Computed values

Formula & Symmetry & Theory & Result \\
\hline
AgBi2S4 (silver bismuth sulfide) & Fd-3m & r2SCAN+rVV10 & CIE L* 64; CIELAB red-green coordinate a* 1; CIE b* -4; C* 5 \\
Sc-Co-In compound Sc5CoIn4 & P4/mmm & r2SCAN meta-GGA & distance between the nearest scandium and cobalt atoms 2.74 Å; distance between the nearest scandium and indium atoms 3.10 Å \\